Calculated properties

CsCd<sub>4</sub>As<sub>3</sub>(103) [P4/mmm]
functional: r2SCAN+rVV10
surface energy: 0.45 J/m²

C40 tantalum disilicide(0001)
functional: r2SCAN meta-GGA
surface energy: 2.51 J/m²

La<sub>8</sub>Ge<sub>3</sub>Te<sub>4</sub>S(01-12) [R-3m]
functional: r2SCAN+rVV10
surface energy: 0.72 J/m²

Tl<sub>2</sub>ThSe<sub>3</sub>(20-1) [P2<sub>1</sub>/m]
functional: r2SCAN+rVV10
surface energy: 0.26 J/m²

Sc2Pd2In [P42/mnm], (111) surface
functional: r2SCAN meta-GGA
surface energy: 1.38 J/m²

Hf4PdC3 [P63/mmc], (0001) surface
functional: r2SCAN meta-GGA
surface energy: 1.72 J/m²

ZrSn2 [P6222], (21-31) surface
functional: r2SCAN meta-GGA
surface energy: 1.21 J/m²

Tb<sub>3</sub>Si<sub>2</sub>S<sub>8</sub>I(20-1) [C2/c]
functional: r2SCAN meta-GGA
surface energy: 0.32 J/m²

(N<sub>3</sub>S<sub>4</sub>)(NO<sub>3</sub>) [P2<sub>1</sub>/c], (101) slab
functional: r2SCAN+rVV10
surface energy: 0.29 J/m²

antiperovskite Mn<sub>3</sub>ZnN(111)
functional: r2SCAN meta-GGA
surface energy: 1.72 J/m²

PbMg<sub>7</sub>Hg<sub>4</sub>Zn<sub>4</sub>S<sub>16</sub>(101) [I-4]
functional: r2SCAN meta-GGA
remark: perhaps lowered by a distortion
surface energy: 0.60 J/m²

YMgCu10 [R3m], (10-14) surface
functional: r2SCAN meta-GGA
surface energy: 1.51 J/m²